polar orthorhombic (Pca21) HfO2 with In on 6.25% of the cation sites and compensating vacancies on 1.56% of the O sites, (111) film at 0% biaxial strain, one quasi-random Hf30In2O63 cell, uniform polarization reversal with the polar and spacer layers swapping roles by DFT (PBEsol) (remark: not checked against measurements; another path to the same state is lower) → energy barrier to polarisation reversal, ΔE_b 84.4 meV per formula unit
diamond-cubic Ge (Fd-3m), Bi on Ge's site next to S on Ge's site, at the measured lattice, charge +1, atom: Bi with 3 Ge at 2.69 Å and 1 S at 3.22 Å, part of the defect by PBEsol ΔSCF on r2SCAN geometries (remark: such values missed their lab check, which had only other elements; one k-point can split like atoms by about 0.3 eV; the frozen core may make Bi's shifts too large) → Bi 4f XPS chemical shift vs. Bi on the Ge site (q = +1) -0.54 eV
β-gallium(III) oxide, zinc incorporated on the gallium sublattice paired with magnesium incorporated on the gallium sublattice, charge 0, spin 1, on the Ga site with 4 O at a mean 1.84 Å and the Ga site with 6 O at a mean 2.00 Å, about C1 symmetry, nucleus: Ga with 4 O at 1.81 to 1.89 Å, 1.89 Å from the atom with the most spin by HSE06 hybrid DFT (remark: the ground state is unsure; the isotropic part lacks core polarization) → ⁶⁹Ga A-tensor eigenvalue of least magnitude -36.6 MHz, gallium-69 hyperfine parameter along the principal axis of second-strongest coupling -37.6 MHz, ⁶⁹Ga principal hyperfine coupling constant (largest in magnitude) -38.8 MHz
α-cristobalite SiO₂(101) (4.9 single Si–OH per nm²) modified with HF at 3.7 nm⁻², recoil ejection of HF from the surface, kick along the outward normal to the group HF as a whole, which has no covalent bonds to the surface and whose F lies 0.45 Å below the highest atom, 1.63 nm² cell at 0 K, one trajectory after a recoil of 1.359 eV, the departing fragment being the kicked atoms with any ligands that hung on them, less any that have broken away by r2SCAN molecular dynamics (remark: may be off, as the trajectory didn't conserve energy well) → sphere-integrated spin magnetization of the escaping fragment at 130.3 fs 0.00 μB, sphere-integrated spin magnetization of the escaping fragment at 164.8 fs 0.00 μB, sphere-integrated spin magnetization of the escaping fragment at 205.3 fs 0.00 μB, sphere-integrated spin magnetization of the escaping fragment at 328.3 fs 0.00 μB
monoclinic ZrO2 (P21/c), Cl on O's site next to F on O's site, charge -1, spin 1/2, on the O site with 3 Zr at a mean 2.09 Å and the O site with 3 Zr at a mean 2.09 Å, about C1 symmetry, nucleus: Zr with 7 O at 2.06 to 2.26 Å, 3.19 Å from the atom with the most spin by r2SCAN on HSE06 geometries (remark: this charge is never the stable one) → Voronoi atomic spin population ρ 0.137 electrons
N,H-codoped polar orthorhombic HfO₂ (Pca2_1) with N on 3.12% and H on 3.12% of the anion sites, Hf₃₂O₆₀N₂H₂ simulation cell under stress-free conditions, homogeneous 180° switching with the roles of the ferroelectric and spacer layers reversed by DFT (PBEsol) (remark: not checked against measurements; another path to the same state is lower) → energy barrier to polarisation reversal, ΔE_b 113.3 meV per formula unit
amorphous HfO2 with 6.7 F per nm², surface Hf atom (bonded to 4 O and 2 F, and to O of the adsorbate; 3.3 Å below the adsorbate-free surface's top heavy atom) beside intact adsorbed H2O2, coverage 0.84 per nm² by HSE06 ΔSCF on r2SCAN+rVV10 geometries (remark: its lab check passed, but had no case like this; one small patch, and a learned potential made the glass; the surface is metastable, as it has a lower form; a bond of the surface opens; less sure for a transition metal in a compound) → Hf 4f7/2 chemical shift referenced to the substrate's own Hf 4f7/2 line 0.86 eV
rutile titanium dioxide (P4₂/mnm), iridium incorporated on the titanium sublattice, μ_tot(q = -1) = 0 μB, μ_tot(q = -2) = 1 μB by DD-r2SCAN + one-dimensional multiphonon theory with HSE06 coupling (remark: depends on the cell's size; from an extrapolated curve; such values missed their lab check badly, and real capture can be far faster) → direct nonradiative multiphonon electron capture cross section at T = 300 K, initial charge state -1 1e-15 cm²
nonpolar Pbcn phase of ZrO₂ with 6.25% cation-site La and 3.12% anion-site Cl substitution, relaxed lattice parameters and positions (zero stress), one Zr₃₀La₂O₆₂Cl₂ SQS, no configurational averaging by r2SCAN+rVV10 (remark: not checked against measurements) → energy relative to the polar orthorhombic Pca2_1 phase 44.6 meV per formula unit
Ge3≡Ge• dangling bond near the GeO₂/Ge(001) interface, 0.9 Å into the Ge from interface 1, total charge 0, reaction: Ge-H → bare Ge + H in a nearby bond by HSE06 + transition-state theory with a kT/h prefactor (remark: one path at one site in one model; not checked against measurements) → log10 of the forward rate constant (s⁻¹) from the ZPE-corrected barrier at 125 °C -12.1, log10 of the forward rate constant (s⁻¹) from the ZPE-corrected barrier at 400 °C -1.7, log10(k_reverse [s⁻¹]) at 125 °C, incl. ZPE 4.0, log10(k_reverse [s⁻¹]) at 400 °C, incl. ZPE 7.8
gaseous SnH2(thf), name: dihydrido(tetrahydrofuran)tin by binary-encounter-Bethe (BEB) theory on G0W0 levels//ωB97X-D3(BJ) (remark: not checked against measurements) → electron-impact ionisation rate coefficient for Maxwellian electrons at kT = 2 eV 1.2e-15 m³/s, electron-impact ionisation rate coefficient for Maxwellian electrons at kT = 3 eV 6.8e-15 m³/s, electron-impact ionisation rate coefficient for Maxwellian electrons at kT = 5 eV 3.4e-14 m³/s, electron-impact ionisation rate coefficient for Maxwellian electrons at kT = 10 eV 1.5e-13 m³/s
interfacial diffusion of S at the Ir(111)/TaN(0001) coincidence interface with N-terminated WC-type TaN, periodic interface cell with 16:13 surface cells, 13.9° between the lattices, TaN strain 2.7% × 2.7% by r2SCAN meta-GGA (remark: this method missed its lab check; an idealized interface) → E_m(S_Ir–V_Ir) along [-101] 2.52 eV, E_m(S_Ir–V_Ir) along [1-21] 2.52 eV, S interstitial(cy) migration barrier along [-101] 1.58 eV, S interstitial(cy) migration barrier along [1-21] 1.58 eV